Calculated properties

With r2SCAN with HSE06 band edges, we obtain for a Bi-for-Al substitution in ordered Ga₀.₈₇₅Al₀.₁₂₅As (space group #216) (ordered structure, atoms exchanged with the bulk elements) (remark: not checked against measurements) a defect formation energy with EF halfway between the VBM and CBM of 2.92 eV and a favored charge state for the Fermi level at the gap center of 1 e.
With r2SCAN with HSE06 band edges, we obtain for a W-for-In substitution in ordered In₀.₂₅Al₀.₇₅As (space group #215) (ordered structure, atoms exchanged with the bulk elements) (remark: not checked against measurements) a defect formation energy with EF halfway between the VBM and CBM of 3.44 eV and a favored charge state for the Fermi level at the gap center of 1 e.